DFT results

HfWTi2C4 (space group Pmmm)
functional: optB88-vdW
remark: doubtful: it includes the strain energy of another functional's geometry
formation enthalpy: -0.78 eV/atom

YLiO2 (space group R-3m)
functional: r2SCAN meta-GGA
formation enthalpy: -3.12 eV/atom

HfPt2Se5Te (space group Cm)
functional: SCAN+rVV10
formation enthalpy: -0.72 eV/atom

ScTi2Al4 (space group I4/mmm)
functional: PET-MAD-S 1.6 (machine-learned potential)
formation enthalpy: -0.45 eV/atom

RbBa2TaO5 (space group Immm)
functional: r2SCAN meta-GGA
formation enthalpy: -2.95 eV/atom

Sn3PbS8 (space group P422)
functional: SOGGA
remark: doubtful: it includes the strain energy of another functional's geometry
formation enthalpy: -0.27 eV/atom

HfZr2Ti3Nb3Ga3 (space group Cmm2)
functional: HSE06 hybrid DFT
formation enthalpy: -0.26 eV/atom

CaZn3W4O16 (space group P2)
functional: DFT (PBEsol)
formation enthalpy: -2.15 eV/atom

GaAl3N2As2 (space group P3m1)
functional: DFT (PBEsol)
formation enthalpy: -0.36 eV/atom

Ca4Mg2SSe5 (space group C2/m)
functional: r2SCAN meta-GGA
formation enthalpy: -2.03 eV/atom

Bi2AlGaO6 (space group Cm)
functional: SevenNet-0 (machine-learned potential)
formation enthalpy: -1.85 eV/atom

RuSi2 (space group P4/mmm)
functional: DFT-LDA
formation enthalpy: -0.46 eV/atom
experiment: RuSi2 (phase not stated): formation enthalpy -16 kcal/mol (298 K)